First-principles data

compound & symmetry & case & method & polycrystalline transverse sound velocity [km s⁻¹] & Θ_D (elastic) [K] \\
\hline
Fe8Si & #139 & in the ferromagnetic phase & DFT (PBEsol) & 4.159 & 630.9 \\
Cu2CdGeS4 & Aem2 & - & PET-MAD-S 1.6 (machine-learned potential) & 2.398 & 295.9 \\
Al6As5Sb & P3m1 & - & DFT (PBEsol) & 3.121 & 359.3 \\
Mo2NbW5 & #123 & - & PET-OMat-S (machine-learned potential) & 2.778 & 364.7 \\
AlNiO3 & R3c & on the lattice of TiNiO3 & DFT (r2SCAN) & 3.554 & 548.1 \\
SbTeY2 & #74 & - & MACE-MPA-0 (machine-learned potential) & 2.267 & 242.7 \\
Ag3Ni12Pd & #123 & - & DFT (PBEsol) & 2.894 & 423.3 \\
Nb2Rh & #69 & - & rev-vdW-DF2 & 2.436 & 320.1 \\
CdZn4SeTe4 & Imm2 & - & SG4 & 1.922 & 211.2 \\
ordered MgSb0.5P1.5 & #36 & - & DFT (r2SCAN) & 2.882 & 328.9 \\
CaINSr & #164 & - & hybrid DFT (HSE06) & 2.581 & 292.5 \\
Sr2ZrO2S2 & I4/mmm & - & DFT (PBEsol) & 3.497 & 433.6 \\